Computed values

[r2SCAN] Si substituting for Ru at the Σ3 (111)[1-10] symmetric tilt grain boundary in CsCl-type RuAl, substituting for Ru 1.2 Å from the boundary plane, one solute atom per 0.62 nm² (remark: not checked against measurements): E_seg relative to a substitutional site in bulk RuAl (negative if bound) = -1.38 eV